PBEsol run on in-plane O diffusion at the Rh(111)/TiN(111) coincidence interface (N-terminated TiN), matched at 16:13 surface cells, rotated by 13.9°, TiN strained by -0.4% and -0.4% (remark: the same calculation in r2SCAN missed its lab check; an idealized interface; metastable, as the host can rebuild around the defect) finished: relative energy of interstitial O, referenced to the most stable O state there = 0.69 eV
r2SCAN run on diffusion of O along the Rh(111)–β-Si3N4(0001) coincidence boundary, matched at 25:3 surface cells, rotated by 30°, Si3N4 strained by 2% and 2% (remark: this method missed its lab check; an idealized interface; metastable, as the host can rebuild around the defect) finished: relative energy of interstitial O, referenced to the most stable O state there = 0.23 eV